Computed values

## hydroxylated (101) face of α-cristobalite SiO2 with 4.9 OH nm⁻² present as single silanols, band of the O-H stretch of hydrogen-bonded OH bonded to Si (one mode per cell) at the reacting site after the step O-SiMe3* + MoO2Cl2 → O-MoO2Cl* + SiMe3Cl (earlier: SiMe3(NMe2) binds at O-H and loses NMe2 as HNMe2), A_cell = 1.6 nm²
rev-vdW-DF2 results
remark: not checked against measurements; the product may have lower forms
out-of-plane IR intensity per cell: 150 km/mol

## uncovered (0001) face of ruthenium, band of the skeletal bend at C bonded to O, two Ru and W (mixed with the skeletal bend at C bonded to O and W; skeletal bend at W bonded to five C and four Ru; the highest in wavenumber of 3 such; one mode per cell) at the reacting site after the step W(CO)6 → W(CO)5* + CO*, A_cell = 1.0 nm²
r²SCAN+rVV10 results
remark: not checked against measurements; the product may have lower forms
out-of-plane IR intensity per cell: 17 km/mol

## amorphous InGaZnO4 surface carrying 6.9 × 10¹⁴ OH/cm², band of the Ga-F stretch of F bonded to Ga and W (mixed with the W-O stretch of OH bonded to Ga and W; one mode per cell) at the reacting site before the step O-WF5* + H2O → O-WF4(OH)* + HF (earlier: WF6 binds at O-H and loses F as HF), A_cell = 1.2 nm²
GGA-PBEsol results
remark: not checked against measurements; one small patch, and a learned potential made the glass
out-of-plane IR intensity per cell: 1.0 km/mol

## NH2/NH-terminated β-Si3N4(0001) (6.0 NH2 nm⁻², 6.0 NH nm⁻²), band of the Si-N stretch of NH2 bonded to Si (2 modes per cell) at the reacting site before the step N-H* + SiH3(NiPr2) → N-SiH3* + HNiPr2, A_cell = 1.5 nm²
GGA-PBEsol results
remark: not checked against measurements
out-of-plane IR intensity per cell: 34 km/mol

## hydroxylated α-Al2O3(0001), with 15.3 bridging OH per nm², band of the Al-O stretch of OH bonded to two Al (mixed with the antisymmetric Si-C stretch of CH3 bonded to Si; 2 modes per cell) at the reacting site before the step O-H* + O-SiMe2(NMe2)* → (O)2SiMe2* + HNMe2 (earlier: SiMe2(NMe2)2 binds at O-H and loses NMe2 as HNMe2), 1.4 nm² cell
GGA-PBEsol results
remark: not checked against measurements; rough, from few k-points
in-plane infrared intensity I_x + I_y per cell: 78 km/mol

## Si(110) surface with all other sites capped by H, band of the antisymmetric deformation of GeH3 bonded to Ge (mixed with the antisymmetric deformation of GeH3 bonded to Si; 2 modes per cell) at the reacting site after the step Ge2H6(g) → GeH3* + GeH3* (at two bonded surface atoms (bare Si and bare Ge)), A_cell = 1.3 nm²
GGA-PBEsol results
remark: not checked against measurements; the product may have lower forms; rough, from few k-points
in-plane infrared intensity I_x + I_y per cell: 200 km/mol

## hydroxylated monoclinic HfO2(-111), with 2.3 terminal OH and 2.3 bridging OH per nm², band of the bend of OH bonded to Hf (one mode per cell) at the reacting site before the step O-H* + RuCp2 → O-Ru(C5H5)* + CpH, 1.3 nm² cell
rev-vdW-DF2 results
remark: not checked against measurements
out-of-plane IR intensity per cell: 17 km/mol

## bare Mo(110), band of the rock of CH3 bonded to three Mo (mixed with the torsion of CH3 bonded to three Mo; the lower in wavenumber of 2 such; one mode per cell) at the reacting site after the step AlMe2(OiPr) → AlMe(OiPr)* + Me*, 1.1 nm² cell
GGA-PBEsol results
remark: not checked against measurements; the product may have lower forms
out-of-plane IR intensity per cell: 0.0 km/mol

## uncovered (0001) face of cobalt, band of the C-H stretch of CH bonded to two C (2 modes per cell) at the reacting site after the step aniline → NHPh* + H* (aniline dissociates at a bond to H), A_cell = 0.8 nm²
rev-vdW-DF2 results
remark: not checked against measurements; the product may have lower forms
out-of-plane IR intensity per cell: 0.0 km/mol

## bare Ir(111), band of the skeletal bend at N bonded to two C, Hf and Ir (mixed with the skeletal bend at Hf bonded to three Ir and three N; the lower in wavenumber of 2 such; 2 modes per cell) at the reacting site after the step Hf(NMe2)4 → Hf(NMe2)3* + NMe2*, 1.0 nm² cell
GGA-PBEsol results
remark: not checked against measurements; the product may have lower forms
out-of-plane IR intensity per cell: 1.9 km/mol

## bare Ge(001)-2×1, band of the Ge-P stretch of PH2 bonded to Ge (one mode per cell) at the reacting site after the step PH3(g) → PH2* + H* (at the two atoms of one dimer (bare Ge and bare Ge)), A_cell = 2.6 nm²
rev-vdW-DF2 results
remark: not checked against measurements; the product may have lower forms
out-of-plane IR intensity per cell: 1.1 km/mol